crystal & space group & case & functional & DOS within ~0.4 eV of E$_F$ [states/eV per atom] \\
\hline
hcp Re & P63/mmc & - & DFT-r2SCAN & 0.787 \\
rhombohedral ordered Zr$_{0.5}$Ti$_{0.5}$N & R-3m & - & DFT-PBEsol & 0.391 \\
HfSnS$_2$Se$_2$ & - & Cl dopant on a S site in a sheet, 8.33% Cl-doped & DFT (LDA) & 0.104 \\
tetragonal TaC (tantalum carbide) & I4/mmm & -2% biaxial strain in the (001) plane & DFT-PBE & 0.306 \\